According to r2SCAN+rVV10 on rescaled rev-vdW-DF2 geometries, iridium incorporated at one Si lattice site 1.9 Å beneath the NbSi<sub>2</sub>(10-12) surface (Si-terminated) (remark: the same calculation in rev-vdW-DF2 missed its lab check on pure metals) has a formation energy of substitutional Ir on the Si site (referenced to the elemental solids) of 0.94 eV and an E<sub>segr</sub> from a like site at 4.1 Å depth to this site (negative if exothermic) of -0.59 eV.